DFT results

compound; space group; case; functional; result
Cu2 O4 Sc2 Te2 Y1; I4/mmm, No. 139; -; HSE06+D3(BJ); DOS within ~0.4 eV of E_F 0.097 states/eV per atom
B12 Zr1; Fm-3m, No. 225; (111) plane strained biaxially by +1.2%; OFR2; "DOS within ~0.4 eV of E_F 0.103 states/eV per atom; strain energy per atom 4.017 meV/atom; half-trace of the in-plane stress tensor (compression negative) 7.083 GPa"